Compound  Space group  Functional  Result
ZnRh₃Cr₂  Pmmm, orthorhombic  r²SCAN  first-neighbor distance r(Cr–Rh) 2.62 Å; first-neighbor distance r(Rh–Zn) 2.64 Å
La5Sn3O  I4/mcm  r²SCAN  first-neighbor distance r(La–O) 2.38 Å; first-neighbor distance r(La–Sn) 3.34 Å
VK₄Cl₆  P4/mnc, tetragonal  r2SCAN+U+rVV10  first-neighbor distance r(V–Cl) 2.48 Å; first-neighbor distance r(K–Cl) 3.10 Å
CoMg₃Y  P2₁/m, monoclinic  r²SCAN  first-neighbor distance r(Mg–Co) 2.71 Å; first-neighbor distance r(Y–Co) 2.73 Å
Bi₂ZnCaNa₂  Pmc2₁, orthorhombic  r2SCAN+rVV10  first-neighbor distance r(Zn–Bi) 2.80 Å; first-neighbor distance r(Na–Bi) 3.09 Å; first-neighbor distance r(Ca–Bi) 3.23 Å
InZr₂Sb₂  P4/mbm, tetragonal  r²SCAN  first-neighbor distance r(Zr–Sb) 2.97 Å; first-neighbor distance r(Zr–In) 3.01 Å
BaRh2  P63/mmc  r²SCAN  minimum Rh–Rh interatomic distance 2.72 Å; first-neighbor distance r(Ba–Rh) 3.25 Å
Ta₂SnZn₂O₈  C2/c, monoclinic  r²SCAN  first-neighbor distance r(Ta–O) 1.84 Å; first-neighbor distance r(Zn–O) 1.94 Å; first-neighbor distance r(Sn–O) 2.40 Å
Au₄MgLa₂Si₃  P4̄m2, tetragonal  r²SCAN  first-neighbor distance r(Au–Si) 2.46 Å; first-neighbor distance r(Mg–Au) 2.63 Å; first-neighbor distance r(La–Si) 3.28 Å
Ni₉MnLa₂  Cmmm, orthorhombic  r²SCAN  minimum Ni–Ni interatomic distance 2.44 Å; first-neighbor distance r(Mn–Ni) 2.49 Å; first-neighbor distance r(La–Ni) 2.84 Å
AuFr₃Si₄  Pmmn, orthorhombic  r²SCAN  minimum Si–Si interatomic distance 2.40 Å; first-neighbor distance r(Au–Si) 2.53 Å; first-neighbor distance r(Fr–Au) 3.71 Å
RbRuF6  R-3m  r²SCAN  first-neighbor distance r(Ru–F) 1.87 Å; first-neighbor distance r(Rb–F) 2.95 Å
K2U(PO4)2  P-3  r2SCAN+U  first-neighbor distance r(P–O) 1.51 Å; first-neighbor distance r(U–O) 2.27 Å; first-neighbor distance r(K–O) 2.62 Å
Pd₂BaSb₂  P2₁/m, monoclinic  r2SCAN+rVV10  first-neighbor distance r(Pd–Sb) 2.68 Å; first-neighbor distance r(Ba–Pd) 3.40 Å
ZnCuSe₂  P3m1, trigonal  r²SCAN  first-neighbor distance r(Cu–Se) 2.38 Å; first-neighbor distance r(Zn–Se) 2.42 Å
TaTe₂Br₂  C2/m, monoclinic  r2SCAN+rVV10  minimum Te–Te interatomic distance 2.66 Å; first-neighbor distance r(Ta–Br) 2.77 Å